First-principles data

monoclinic CaO8V3(001) surface (C2/m), terminated by half a plane of Ca, with O beneath by r2SCAN+U → outward shift δz of outer Ca atoms with respect to mid-slab -0.36 Å
monoclinic Cr2Te6Ti(20-1) surface (C2/m), terminated by 2 Te, with Te beneath by r2SCAN+rVV10 → μ_loc (topmost Cr atoms) 2.98 μB
monoclinic ordered Hf0.5Zr0.5O2 (Pc), La_Hf-La_Hf associate, an ordered alloy by HSE06 hybrid DFT (remark: the host may rearrange around La_Hf–La_Hf(0); La_Hf–La_Hf can rearrange into a lower defect) → pair binding energy (neutral defects, positive if bound) 0.53 eV
tetragonal Al7CaCuLa(001) surface (P4mm), Ca-terminated, with Al beneath by r2SCAN meta-GGA → vacuum work function 2.44 eV
cubic Co2NbSn(111) surface (Fm-3m), terminated by half a plane of Nb, with Co beneath by r2SCAN meta-GGA → vacuum work function 3.18 eV
triclinic MgO10V4(001) surface (P-1), O-terminated, with V beneath, from the bulk band edges by HSE06 hybrid DFT → conduction band minimum below the vacuum level 6.50 eV
triclinic GaLu5S9 (P-1), Ga_Lu, site 2i at 0.04 0.19 0.46 by r2SCAN with HSE06 band edges (remark: further charges may be stable) → number of unpaired spins in charge state +2 0.00, number of unpaired spins in charge state 0 0.00, number of unpaired spins in charge state -1 1, number of unpaired spins in charge state -2 0.00
α-quartz silica (P3_221), Zr_Si-Al_Si associate by HSE06 hybrid DFT (remark: the host may rearrange around Al_Si–Zr_Si(+1)) → pair binding energy (Al_Si^1+ + Zr_Si^0 ⇌ (Al_Si–Zr_Si)^1+, positive if bound) 0.15 eV